{"formula": "Ta2V", "sg": "I4/mmm", "xc": "SevenNet-0 (machine-learned potential)", "enthalpy of formation [eV atom⁻¹]": -0.02}
{"formula": "Mg₂Hg₃ZnS₆", "sg": "P3m1, No. 156", "xc": "WC", "remark": "doubtful: it includes the strain energy of another functional's geometry", "enthalpy of formation [eV atom⁻¹]": -0.67}